Calculated properties

Within r2SCAN on r2SCAN+rVV10 geometries, an O atom (in GeH3O3; bonded to H and O; accepting an H bond from O, donating an H bond to O) of the adsorbed product of the step O-GeH3* + O3 → O-GeH2(OOOH)* (earlier: Ge2H6 binds at O-H and loses GeH3 as GeH4; GeH3 = germyl) on hydroxylated α-cristobalite SiO2(101) (single silanols, 4.9 OH/nm²) (adsorbate coverage of 0.61 per nm²) (remark: the product may have lower forms) is found to have a Bader charge of O (ground state) of -0.61 e, a Bader charge of O (with the core hole, counting its charge) of -0.43 e and an adsorbate's gain of Bader electrons with the core hole (which overstates the charge transfer) of 0.12.